Computed values

With r2SCAN, we obtain for orthorhombic Ga (gallium) (space group Cmcm, orthorhombic) (treated as non-magnetic) a computed energy gap of 0.00 eV. Experimentally, Ga (phase not stated) has a band gap of 0 eV (a metal, no gap).
With HSE06, we obtain for monoclinic Bi2Pa2NpHfO12 (space group Cm, monoclinic) a computed energy gap of 3.44 eV.
With HSE06, we obtain for TlIn3S5 (space group P21/m) a computed energy gap of 2.22 eV.
Calculations on monoclinic ScMg3TiSb4 (space group P21/m, monoclinic) with r2SCAN+rVV10 yield a computed energy gap of 0.00 eV.
Calculations on orthorhombic MoO2 (molybdenum dioxide) (space group Pbcn, orthorhombic) (treated as non-magnetic) with r2SCAN+rVV10 yield a computed energy gap of 0.00 eV.
Calculations on cubic NaFeCr4S8 (space group F-43m, cubic) with HSE06 yield a computed energy gap of 1.58 eV.
Calculations on trigonal In2Ge3N4 (space group P-3m1, trigonal) with r2SCAN yield a computed energy gap of 0.09 eV.
Calculations on monoclinic Sb2TeS2O14 (space group C2/m, monoclinic) with HSE06 yield a computed energy gap of 3.36 eV.
Calculations on monoclinic IrTeF7 (space group P21/c, monoclinic) with r2SCAN+rVV10 yield a computed energy gap of 2.00 eV.
With r2SCAN, we obtain for monoclinic TiGeRuO6 (space group Pc, monoclinic) a computed energy gap of 0.82 eV.
With r2SCAN+rVV10, we obtain for rhombohedral Ba2MoN2 (space group R-3, rhombohedral) a computed energy gap of 0.00 eV.
With r2SCAN, we obtain for orthorhombic TiW2B4 (space group Immm, orthorhombic) a computed energy gap of 0.00 eV.